| Compound | System | Functional | Shortest adsorbate–surface Xe–Cu distance [angstrom] | Shortest adsorbate–surface F–Cu distance [angstrom] |
|---|---|---|---|---|
| XeF2 adsorbed on bare Cu(100) | coverage 0.99 per nm², reacted: split into Xe (on Cu) and 2 × F (on Cu), 2 Xe-F bonds opened | r2SCAN+rVV10 | 3.10 | 1.94 |